Calculated properties

Formula, Space group, Case, Theory, Result
CuHg2AlS4, I-42m, on the lattice of CuHg2AlSe4, MACE-MPA-0 (machine-learned potential), softest optical mode frequency at q = 0 (negative if unstable) 28.58 cm^-1
Zr2TiAl, Fm-3m, -, GGA-PBEsol, softest optical mode frequency at q = 0 (negative if unstable) 150.9 cm^-1
HfTiLi2, P4mm, -, GGA-PBEsol, softest optical mode frequency at q = 0 (negative if unstable) 153.4 cm^-1; phonon contribution to the basal-plane electrical resistivity at room temperature 41.96 micro-ohm cm; phonon contribution to the c-axis resistivity at room temperature 40.38 micro-ohm cm; dimensionless electron–phonon coupling λ_el-ph 0.378; electronic MFP λ_e (T = 300 K) 4.888 nm
IrCuAl4, C2/m, -, GGA-PBEsol, softest optical mode frequency at q = 0 (negative if unstable) 101.1 cm^-1; dimensionless electron–phonon coupling λ_el-ph 0.402; electronic MFP λ_e (T = 300 K) 8.427 nm